formula, system, functional, remark, result
the 180° domain wall on (100) in polar orthorhombic (Pca21) ZrO2, "with the tetragonal pattern reversed and the polar layers in register, strained across the polar axis by 0% along a and +3% along b", r2SCAN, not checked against measurements, "DW energy 308 mJ/m²; coherent wall-motion barrier per step with O passing through the cation plane 18.0 mJ/m²; polarization step across the DW, with oxygen crossing the cation plane 139.3 μC/cm2"
180-degree domain wall lying in (100) in ferroelectric Pca21 HfO2, "tetragonal arrangement kept, polar layers translated by half a lattice period, biaxial strain -2% across the polar direction", HSE06 on r2SCAN+rVV10 geometries, not checked against measurements, DW energy 517.6 mJ/m²